First-principles data

a-InGaZnO4 (cooling rate 270 K/ps), O atom (bonded to 2 In, 1 Ga and 1 Zn at 1.81 to 2.45 Å), undefected host, quenched structure no. 5 | DFT (r2SCAN) (remark: such values missed their lab check; a learned potential made the glass) | quadrupole coupling C_Q of ¹⁷O 2.45 MHz | field-gradient asymmetry η 0.44
model SiOCH: methylated a-SiO2, 2.8 Si-CH3 nm⁻², 1.4 OH nm⁻², H2O adsorbed on a full inhibitor layer of acetic acid (bound by AcOH + OH* → C2H3O2* + H2O; 0.7 per nm²), in-plane cell area 1.45 nm² | optB88-vdW//r²SCAN+rVV10 (remark: r2SCAN+rVV10 missed its lab check on layers' densities and losses; one patch of a glass that a learned potential made; the slab may have a lower form) | molecular adsorption energy (negative if bound) -0.54 eV